First-principles data

Formula, Symmetry, Theory, Nearest-neighbour Cr–Ni distance [Å], Nearest-neighbour Fe–Ni distance [Å]
CrFeNi2, #123, r2SCAN, 2.52, 2.52